Calculated properties

Compound & Space group & Case & Method & Remark & Result \\
\hline
MgRh2Zn2 & P4/mbm & - & PBEsol & - & calculated electronic band gap 0.00 eV \\
Ag4Sr & I4/mmm & neutral Ag vacancy (5-fold site), supercell of 25 atoms & HSE06 & - & density of electronic states g(E) within roughly 0.4 eV on either side of the Fermi level 0.301 states/eV per atom \\
ordered Hf0.5Zr3.5V3Fe3W2 & R3m & - & PBEsol & - & net magnetic moment μ 0.19 μ_B/atom \\
Na4OI2 & I4/mmm & (100) surface, 4.6 Å film & r²SCAN+D4 & - & surface energy σ 0.32 J/m^2 \\
Cs4TeHI & I4mm & (100) facet, 11.3-Å-thick slab & WC & doubtful & calculated Eg (direct) 1.996 eV \\
Np2NSb & R-3m & C substituting for N, 14.3% C & HISS & - & cell spin magnetic moment 53.93 μ_B; maximum site-projected spin moment 3.325 μ_B \\
GaPt2Mg4Si & P-6m2 & (11-20) facet, 4.3-Å-thick slab & PBEsol & - & surface energy σ 1.20 J/m^2 \\
Al3Np & Pm-3m & substitutional La impurity at the Np site, 1 of 8 replaced & PBEsol & - & lattice parameter a 4.231 Å; mean dopant-site bond length (CN = 12) 3.056 Å; change in average atomic volume 1.842 % \\